We ran HSE06 on Mg6TiO8 (Fm-3m, No. 225) and found that its unit-cell edge length a is 8.418 angstrom, its crystallographic density Dx is 3.582 g/cm^3 and its average nearest-neighbor distance ⟨dNN⟩ is 2.031 angstrom.